Simulation summary

With PBEsol, we obtain for a (001)-oriented surface of rocksalt InN (slab thickness = 14.0 Å) a density of states within about 0.2 eV of the Fermi level of 0.149 states/eV per atom.

Calculations on a (100)-oriented surface of SrCu2Sb2 in P4/nmm, #129 (slab thickness = 4.5 Å) with r²SCAN (remark: doubtful: it includes the strain energy of another functional's geometry) yield a surface energy of 0.58 J/m².

With SevenNet-l3i5+D3(BJ) (machine-learned potential), we obtain for Hg3Zn3STe5 in P3m1, #156 a formation energy of -0.24 eV per atom.

With PBEsol, we obtain for neutral interstitial O (O_i) in rutile-type CrO2 (24-atom simulation cell) a density of states within about 0.4 eV of the Fermi level of 0.334 states/eV per atom, a spin polarisation near the Fermi level of 95.80 %, a net spin moment of the cell of 16 μB and a largest spin moment on one atom of 1.751 μB.

Calculations on Au5Ag in C2/m, #12 with PBE (remark: doubtful: it includes the strain energy of another functional's geometry) yield a formation energy of 0.00 eV per atom.

With PBEsol, we obtain for a (110)-oriented surface of B2 HfRu (slab thickness = 6.8 Å) a surface energy of 2.60 J/m².

Calculations on HfNb3N4 in P-6m2, #187 with PBEsol yield a density of states within about 0.4 eV of the Fermi level of 0.242 states/eV per atom.

With r2SCAN+rVV10, we obtain for Nb3Mo4 in C2/m, #12 a calculated band gap of 0.00 eV.

With revPBE+D3(BJ), we obtain for a (110)-oriented surface of rocksalt InTe (slab thickness = 8.7 Å) (remark: doubtful) a density of states within about 0.2 eV of the Fermi level of 0.446 states/eV per atom.

Calculations on a neutral N vacancy defect (VN) (next to 2 In and 4 Sc) in YSc6InN8 in Cmmm, #65 (32-atom simulation cell) with r²SCAN (remark: doubtful) yield a calculated widest gap near the Fermi level of 0.371 eV.

With PBEsol, we obtain for a Cu-for-Ni substitution (CuNi) in PdNiGeSi in Pmc2_1, #26 (substitution level 1/8) a lattice constant a of 3.418 Å, a lattice constant b of 5.918 Å, a lattice constant c of 5.492 Å, a mean distance from the doped site to its 6 nearest neighbours of 2.450 Å and a change in volume per atom of 0.668 %.

Calculations on a Ge-for-Sn substitution (GeSn) in ordered Sn0.5Si0.5O2 in P2_1, #4 (substitution level 1/6) with HSE06@PBE yield a calculated widest gap near the Fermi level of 5.094 eV and a calculated gap between filled and empty levels of 5.094 eV.

Calculations on ordered Hf0.875Zr0.125C in P4/mmm, #123 with r²SCAN (remark: doubtful: it includes the strain energy of another functional's geometry) yield a formation energy of -1.13 eV per atom.

Calculations on an As-for-Sb substitution (AsSb) in KMgSb in P6_3mc, #186 (substitution level 1/8) with HSE06@PBE yield a calculated widest gap near the Fermi level of 1.148 eV and a calculated gap between filled and empty levels of 1.148 eV.

With PBE, we obtain for TiBrCl in P4/nmm, #129 a volume of 22.6 Å³ per atom.

Experiment gives Ag (Fm-3m) a mean surface energy of 1.14 J/m². With PET-OMAD-S (machine-learned potential), we obtain for a (110)-oriented surface of Ag in Fm-3m, #225 (slab thickness = 13.2 Å) a surface energy of 1.24 J/m².

With HSE06@PBE, we obtain for ordered Li3LaCSe0.5S0.5 in Cm, #8 (remark: doubtful: the step to a band edge, which was taken from another method's bands, may not hold here) a calculated band gap of 2.58 eV.

With LDA, we obtain for a (110)-oriented surface of WGeSi in I4mm, #107 (slab thickness = 9.2 Å) a work function of 4.66 eV.

With PBE, we obtain for ordered Mg0.125Zn0.875S in P3m1, #156 a mean electron effective mass of 0.18 electron masses.

With PBEsol, we obtain for a (110)-oriented surface of fcc Ti (slab thickness = 5.7 Å) a density of states within about 0.2 eV of the Fermi level of 1.808 states/eV per atom.

With PET-OMat-S+D3(BJ) (machine-learned potential), we obtain for AgAlSeTe in C2, #5 a volume of 27.1 Å³ per atom.

With PBE, we obtain for PtPd2Bi3 in R-3c, #167 a density of states within about 0.4 eV of the Fermi level of 0.501 states/eV per atom.

With rev-vdW-DF2, we obtain for As substituting for Se (next to 3 Nb) in NbWSe2Te2 in P3m1 (1 in 8) a density of states within about 0.4 eV of the Fermi level of 0.478 states/eV per atom.

With PBEsol, we obtain for Mg2Cd3HgTe6 in C2 a formation energy of -0.48 eV per atom.

Calculations on a sheet of GeSb2Te4 in R3m (1 layer) with LDA (remark: doubtful) yield an ionization potential of 4.77 eV.

Calculations on an ultrathin sheet of ordered InTe0.25Se0.25S0.5 in Cm, #8 (number of layers: 1) with HSE06@PBE yield a calculated band gap of 2.13 eV.

Calculations on MnBi2Te4 in R-3m, #166 with LDA (remark: doubtful: the gap is so narrow that the bands may be inverted) yield a mean electron effective mass of 0.82 electron masses.

Calculations on a (110)-oriented surface of TiRuNiAl in P4mm, #99 (slab thickness = 8.6 Å) with PBEsol yield a density of states within about 0.2 eV of the Fermi level of 0.487 states/eV per atom.

Calculations on CaIn2Si2 in P4mm, #99 with PBEsol yield a lattice constant a of 4.357 Å and a lattice constant c of 7.154 Å.

Calculations on KRb3Na4Te4 in P-43m with PBEsol (remark: doubtful: the cell and its end members may not have kept one structure) yield an energy of mixing from RbNaTe and KNaTe in the F-43m structure of 1.027 meV/atom.

With PBEsol, we obtain for GaAlN2 in Pmn21 a lattice constant a of 3.146 Å, a lattice constant b of 5.447 Å and a lattice constant c of 5.093 Å.

With LDA, we obtain for the (001) surface of FeB-type MnB in Pnma (6.1 Å film) a work function of 4.72 eV.